Computed values

With rev-vdW-DF2, we obtain for a single Ga-for-Ti substitution 1.1 Å under the mixed Si–Ti termination of Ti$_{5}$Si$_{3}$(0001) a height of Ga above the clean surface's top atoms of -0.72 Å, a displacement of Ga from the lattice site of 0.41 Å, a distance from Ga to the nearest Si of 2.48 Å, a distance from Ga to the nearest Ti of 2.91 Å, a Bader charge of Ga of 0.01 e and a largest displacement of a host atom of 0.11 Å.

Calculations on a single Ga-for-Al substitution in the terminating Al plane of NiAl(100) with rev-vdW-DF2 yield a height of Ga above the clean surface's top atoms of 0.13 Å, a displacement of Ga from the lattice site of 0.13 Å, a distance from Ga to the nearest Ni of 2.54 Å, a distance from Ga to the nearest Al of 2.86 Å, a Bader charge of Ga of -0.11 e and a largest displacement of a host atom of 0.03 Å.